Computed values

MACE-MPA-0 (machine-learned potential) predicts that SnPbGeSiO₈ (#47) (remark: doubtful: the cell and its end members may not have kept one structure) has a mixing enthalpy with respect to Pmmm Sn₂GeSiO₈ and Pmmm Pb₂GeSiO₈ of -4.484 meV per atom.

PBEsol predicts that Li₂GeO₃ (#36) has a ΔE_f of -2.0 eV/atom.

HSE06@PBE gives a sheet of WMoS₂Se₂ (#8) (1-layer slab) an EA of 3.5 eV.

PBE gives In₉Al₂GaAs₁₂ (#8) a ΔE_f of -0.3 eV/atom.